DFT results

H on O's site in a stack of monoclinic HfO2(001) between Ti3AlC(001) electrodes (8.7 Å from the electrode's outer plane at interface 1, in the monoclinic HfO2, at a site bonded to 3 Hf, 7.5×10¹³ per cm²) was studied in r²SCAN (remark: one site in one model), where its charge state of the defect when the electrode sets the Fermi level equals 1 e, its defect-to-electrode electron transfer (Bader charge analysis) equals 0.11, its Bader charge on H equals -0.64 e and its nearest-neighbor distance of the H atom, to Hf equals 2.12 Å.
O_i in an m-HfO2(010) stack with TiN(001) electrodes on both sides (at a distance of 9.4 Å from the surface atomic plane of the electrode at interface 1, within monoclinic HfO2, areal concentration 9.4×10¹³ cm⁻²) was studied in HSE06 (remark: one site in one model; the defect moves or rebonds away from this site), where its charge state of the defect when the electrode sets the Fermi level equals -2 e, its defect-to-electrode electron transfer (Bader charge analysis) equals -0.95, its nearest-neighbor distance of the O atom, to Hf equals 2.15 Å and its Bader charge on O equals -1.41 e.
Within HSE06, interstitial O in a stack of monoclinic ZrO2(010) between TiN(001) electrodes (9.2 Å from the electrode's outer plane at interface 2, in the monoclinic ZrO2, 9.2×10¹³ per cm²) (remark: one site in one model; the defect moves or rebonds away from this site) is found to have a charge state of the defect when the electrode sets the Fermi level of -2 e, a defect-to-electrode electron transfer (Bader charge analysis) of -0.82, a nearest-neighbor distance of the O atom, to Zr of 2.01 Å and a Bader charge on O of -1.33 e.
Within r²SCAN, interstitial oxygen in an m-HfO2(010) stack contacted on both sides by Pt(111) electrodes (at a distance of 9.6 Å from the surface atomic plane of the electrode at interface 2, within monoclinic HfO2, areal concentration 9.4×10¹³ cm⁻²) (remark: one site in one model) is found to have a charge state of the defect when the electrode sets the Fermi level of -2 e, a defect-to-electrode electron transfer (Bader charge analysis) of -0.78, a Bader charge on O of -1.32 e and a nearest-neighbor distance of the O atom, to Hf of 2.09 Å.
Within HSE06, F on O's site in a stack of orthorhombic Hf0.5Zr0.5O2 between TiN(111) electrodes with 5.6 more O per nm² (7.1 Å from the electrode's outer plane at interface 1, in the orthorhombic Hf0.5Zr0.5O2, at a site bonded to 2 Hf + 1 Zr, 6.3×10¹³ per cm²) (remark: one site in one model; includes a false magnetism of the electrode) is found to have a charge state of the defect when the electrode sets the Fermi level of 0.00 e, a defect-to-electrode electron transfer (Bader charge analysis) of 0.00, a nearest-neighbor distance of the F atom, to Hf of 2.14 Å and a Bader charge on F of -0.82 e.
interstitial O in a stack of amorphous HfO2 and amorphous SiO2 between TiN(001) electrodes with 1.7 more O per nm² (10.5 Å from the electrode's outer plane at interface 1 (with the amorphous HfO2) and 1.7 Å from the boundary between the oxides, in the amorphous HfO2, 8.6×10¹³ per cm²) was studied in HSE06 (remark: one site in one model; the defect moves or rebonds away from this site; the charge is unsure), where its charge state of the defect when the electrode sets the Fermi level equals -2 e.
Al on Si's site in a stack of amorphous SiO2 between Ru(0001) electrodes with 1.1 more O per nm² (8.4 Å from the electrode's outer plane at interface 1, in the amorphous SiO2, at a site bonded to 4 O, 10.5×10¹³ per cm²) was studied in HSE06 (remark: one site in one model; includes a false magnetism of the electrode), where its charge state of the defect when the electrode sets the Fermi level equals -1 e, its defect-to-electrode electron transfer (Bader charge analysis) equals -0.57, its nearest-neighbor distance of the Al atom, to O equals 1.73 Å and its Bader charge on Al equals 2.59 e.
Within r²SCAN, Mo on Hf's site in a stack of monoclinic HfO2(010) between Mo(110) electrodes with 5.6 more O per nm² (10.5 Å from the electrode's outer plane at interface 2, in the monoclinic HfO2, at a site bonded to 7 O, 9.4×10¹³ per cm²) (remark: one site in one model) is found to have a charge state of the defect when the electrode sets the Fermi level of 0.00 e, a defect-to-electrode electron transfer (Bader charge analysis) of 0.00, a Bader charge on Mo of 2.32 e and a nearest-neighbor distance of the Mo atom, to O of 2.01 Å.
tungsten-electrode stack, W(110)/a-Al2O3/W(110), with one oxygen vacancy (in amorphous Al2O3, 8.4 Å from the outermost electrode layer at interface 2, site with 3 Al nearest neighbours, areal density 8.8×10¹³ cm⁻²) was studied in HSE06 (remark: one site in one model), where its charge state of the defect when the electrode sets the Fermi level equals 2 e and its shortest distance across the vacancy, Al-Al equals 3.23 Å.
interstitial H in a metal/insulator/metal stack of amorphous HfO2 between W(110) electrodes, with 6.2 more O per nm² (site 7.9 Å from the electrode's outer plane (interface 1, in a-HfO2), 8.8×10¹³ /cm²) was studied in HSE06 (remark: one site in one model), where its charge state of the defect when the electrode sets the Fermi level equals -1 e, its defect-to-electrode electron transfer (Bader charge analysis) equals -0.39, its nearest-neighbor distance of the H atom, to Hf equals 1.96 Å and its Bader charge on H equals -0.54 e.